First-principles data

| Compound | Symmetry | Method | States at the Fermi level [per eV per atom] |
|---|---|---|---|
| Cr5RhV6 | Immm, #71 | DFT-r2SCAN | 0.60 |
| La2Rh | Cmcm, #63 | DFT-r2SCAN | 0.91 |
| Ba2Mg16Al | R3m | DFT-r2SCAN | 0.47 |
| Ba4Sb3 | I-43d, #220 | r2SCAN+rVV10 | 1.10 |
| Au2Ca6Mg | Immm, #71 | DFT-r2SCAN | 0.79 |
| MgTaZr | Cmme, #67 | DFT-r2SCAN | 0.92 |
| La6Zn7 | R-3m | DFT-r2SCAN | 0.85 |
| MgNiPtSc | F-43m, #216 | DFT-r2SCAN | 0.61 |
| Rh4VZn3 | Pmmm, #47 | DFT-r2SCAN | 0.47 |
| HfNb3Zn8 | P3m1, #156 | DFT-r2SCAN | 0.49 |
| MgHfIn | P63/mmc | DFT-r2SCAN | 0.30 |
| AgInMg14 | P4/mmm, #123 | DFT-r2SCAN | 0.36 |